Sr4Hf3ZrO12 (space group P-1) by r²SCAN -> ΔE(VB1–VB2) 0.00 eV
Zn3(TeO3)2Cl2 (space group C2/m) by HSE06 -> calculated minimum direct energy gap 4.09 eV, calculated band-gap energy (incl. SOC) 4.07 eV, calculated minimum direct band gap with spin-orbit coupling 4.08 eV
K2Na3InO4 (space group Pnnm) by r2SCAN+SOC -> hole-band spin splitting 0.00 meV, linear-in-k valence-band spin-splitting parameter 0.00 eV Å, conduction-band spin splitting Δc 0.00 meV, coefficient α of the linear-in-k spin splitting in the conduction band 0.00 eV Å
Au8Zn2Sn (space group C2/m) by r²SCAN -> reflectivity (450 nm) 58 %, reflectivity (550 nm) 70 %, reflectivity (633 nm) 75 %, reflectivity (650 nm) 75 %
TaVCr (space group Imma) by r²SCAN -> modulus of rigidity (G) 99.2 GPa, elastic modulus 261 GPa, Poisson ratio 0.32, ρ_calc 11 g/cc, hydrostatic bulk modulus 235 GPa, universal anisotropy index A^U 0.05
A15 Mo3Os by r²SCAN -> calculated band-gap energy (incl. SOC) 0.00 eV [observed: band gap = 0 eV (A15, a metal, no gap)]
SrAuGa4 (space group Cmcm) by r²SCAN -> nearest-neighbour Au–Ga distance 2.55 Å, minimum Ga–Ga interatomic distance 2.69 Å, nearest-neighbour Sr–Ga distance 2.98 Å
La3Rh2Sn7 (space group Cmmm) by r²SCAN -> N_5d(EF) of La in states/(eV·La atom) 0.60, N_4f(EF) of La in states/(eV·La atom) 0.12, N_4d(EF) of Rh in states/(eV·Rh atom) 0.53, N_5s(EF) of Sn in states/(eV·Sn atom) 0.054, N_5p(EF) of Sn in states/(eV·Sn atom) 0.34